DFT results

r²SCAN run on TiV5W2 [I4/mmm], Zr substituting for Ti, 1 in 4 finished: N(E) within ~0.4 eV of EF = 1.343 states/eV per atom
GGA-PBEsol run on Pt2Ni2GeSi [P4mm] finished: N(E) within ~0.4 eV of EF = 0.207 states/eV per atom
MS1 run on CsCl-type RhIn, substitutional Zr impurity at the In site (ZrIn), x_Zr = 3.7% finished: N(E) within ~0.4 eV of EF = 0.505 states/eV per atom
GGA-PBEsol run on ZrIn2Ga [P4/mmm], Nb substituting for Zr, 1 in 8 finished: N(E) within ~0.4 eV of EF = 0.434 states/eV per atom
r²SCAN+rVV10 run on La9Co2Sn3 [P-3m1], neutral vacancy on the Sn sublattice (VSn) (site 1 of 2), 28 atoms/cell finished: N(E) within ~0.4 eV of EF = 0.977 states/eV per atom
r²SCAN run on GaBi3 [Pm-3m] finished: N(E) within ~0.4 eV of EF = 0.509 states/eV per atom
r²SCAN run on hcp magnesium, Ag substitutional (AgMg), 1 out of 36 finished: N(E) within ~0.4 eV of EF = 0.350 states/eV per atom
r²SCAN+SOC run on Sn3Ge2 [Cm] finished: N(E) within ~0.4 eV of EF = 0.076 states/eV per atom
r²SCAN run on HfTaS2Se2 [P3m1], substitutional Cl impurity at the S site (ClS) (next to 3 Hf), 1 out of 8 finished: N(E) within ~0.4 eV of EF = 0.408 states/eV per atom
HSE run on HfWRuC [P-6m2], neutral interstitial W (W_i), 32 atoms/cell finished: N(E) within ~0.4 eV of EF = 0.406 states/eV per atom
HSE run on Ga3B5N4As4 [Cm], neutral N vacancy (site 1 of 4), 32-atom cell finished: N(E) within ~0.4 eV of EF = 0.065 states/eV per atom
r²SCAN-L run on V3Ga2N [P4132], O substituting for N, 1 in 4 finished: N(E) within ~0.4 eV of EF = 0.686 states/eV per atom
vdW-DF-cx run on Pd2MnTe4 [I41/amd], substitutional Se impurity at the Te site (SeTe), 1 out of 16 finished: N(E) within ~0.4 eV of EF = 0.659 states/eV per atom, spin polarization near the Fermi level = -12.01 %, cell spin magnetic moment = 10.35 Bohr magnetons, largest atomic spin magnetic moment = 3.414 Bohr magnetons
GGA-PBEsol run on MoW2O8 [Amm2] finished: N(E) within ~0.4 eV of EF = 0.302 states/eV per atom, Voigt–Reuss–Hill shear modulus = 130.5 GPa, aggregate Young's modulus Y (VRH) = 337.0 GPa, polycrystalline Poisson's ratio ν (Hill average) = 0.291
optB86b-vdW run on D022 niobium trialuminide, substitutional Cd impurity at the Nb site (CdNb), x_Cd = 20% finished: N(E) within ~0.4 eV of EF = 0.347 states/eV per atom
r²SCAN run on Rh3Ni2CuAl6 [C2/m] finished: N(E) within ~0.4 eV of EF = 0.432 states/eV per atom
rev-vdW-DF2 run on TaNbCu2Al2 [Amm2], neutral Al on the Cu site (AlCu) (site 2 of 3), 36 atoms/cell finished: N(E) within ~0.4 eV of EF = 0.590 states/eV per atom
GGA-PBEsol run on In3GaN2As2 [Amm2], neutral vacancy on the In sublattice (VIn) (site 1 of 2), 32 atoms/cell finished: N(E) within ~0.4 eV of EF = 0.237 states/eV per atom
r²SCAN run on CaIn2Bi [P4/mmm], neutral In-on-Ca antisite, 32-atom cell finished: N(E) within ~0.4 eV of EF = 0.429 states/eV per atom
OFR2 run on ZrMoSi4C6 [Pmm2], Hf substituting for Zr, 1 in 4 finished: N(E) within ~0.4 eV of EF = 0.190 states/eV per atom
OFR2 run on Ni3Si [Pm-3m], Re substituting for Si, 12.5% Re finished: N(E) within ~0.4 eV of EF = 0.662 states/eV per atom
GGA-PBEsol run on ScZn2Ga [P4/mmm], substitutional Pb impurity at the Ga site (PbGa), 1 out of 8 finished: N(E) within ~0.4 eV of EF = 0.517 states/eV per atom
DFT-LDA run on HfPdTe4 [P-3m1], substitutional Cl impurity at the Te site (ClTe) (next to 3 Pd), 1 out of 16 finished: N(E) within ~0.4 eV of EF = 0.423 states/eV per atom
LDA (VWN) run on blue gold (AuIn2) finished: N(E) within ~0.4 eV of EF = 0.329 states/eV per atom